Simulation summary

formula  case  functional  remark  result
a-SiO$_2$ surface, OH coverage 4.1 nm⁻²  etch step (*O)2SiF2 + HF(g) → (*O)SiF3 + *OH (HF breaking the Si-O back bond; once the site has reacted with 1 HF), 1.45 nm² cell, Si site starting with 1.57 and 1.58 Å bonds to F and 1.59 and 1.61 Å bonds to O  r2SCAN+rVV10  not checked against measurements; one patch of a glass that a learned potential made; one site of one small amorphous model; the surface is metastable, as it has a lower form  E$_{ads}$ of the reactant prior to reaction (more negative = stronger binding) -0.68 eV; reaction energy referenced to the separated reactants -0.69 eV
a-InGaO (In:Ga = 1:2)  O vacancy holding one H (charge 0; with one electron trapped on metals)  LAK on r2SCAN geometries  not checked against measurements; a learned potential made the glass; such forms are almost never the stable ones; some sites may ionize in a larger cell  σ of the entire EPR pattern (In, Ga and H hfs), avg. of 7 sites 458.1 mT; square root of the second central moment of the full In, Ga and H EPR hyperfine pattern, minimum over 7 sites 137.4 mT; maximum standard deviation of the full EPR spectrum due to In, Ga and H hyperfine coupling among 7 sites 953.0 mT; SD (1σ) of the rms width of the whole EPR hyperfine pattern (In, Ga and H nuclei, 7 sites) 359.0 mT
zinc-blende AlAs  interstitial hydrogen (H$_{i}$), at the energy minimum of the migration path  DFT-PBEsol  not checked against measurements  relaxation volume ΔV$_{rel}$ of the -1 charge state, Fermi energy at the valence band edge -1.0 Å3; ΔV$_{rel}$ (q = -1, E$_F$ = E$_C$) 2.8 Å3
gaseous GeMe2(SiMe3)  name: dimethyl(trimethylsilyl)germanium  ωB97M-V//ωB97X-D3(BJ)  not checked against measurements  adiabatic ionization energy 5.98 eV
Ru (hcp) sigma-7 (21-30)[0001] symmetric tilt boundary containing Nb  Ru-site substitution, d = 1.1 Å from the GB plane, GB area per solute 0.61 nm²  DFT-r2SCAN  this method missed its lab check  solute binding energy relative to a substitutional site in bulk Ru, negative if bound -0.57 eV
cyclo[CCCHCHCH]* → CCHCHCHC* on Si-terminated TaSi$_2$(10-12)  -  harmonic transition-state theory on rev-vdW-DF2  this method missed its lab check on barriers; the surface itself rearranges  log10(k$_f$/s⁻¹) at 200 °C 2.7; log10(k$_f$/s⁻¹) at 300 °C 4.8; log10(k$_f$/s⁻¹) at 400 °C 6.2
gas-phase ion-pair formation e⁻ + InCl2(OSiMe3) → InCl2⁻ + OSiMe3⁺ (rearranged) + e⁻  -  B2GP-PLYP-D3(BJ)//ωB97X-D3(BJ)  not checked against measurements  thermodynamic threshold (T = 0 K) 6.34 eV
the gas-phase dissociation Ni(OAc) → Ni + OAc  -  ωB97M-V//ωB97X-D3(BJ)  not checked against measurements  dissociation energy at 0 K 4.13 eV